At the DFT-r2SCAN level, W substituting for Si at the (114)[1-10] symmetric tilt grain boundary in C11b MoSi2 (substituting for Si 0.6 Å from the boundary plane, one solute atom per 0.81 nm²) (remark: not checked against measurements) shows an energy change on moving the solute from a substitutional site in bulk MoSi2 to the segregation site of -1.63 eV.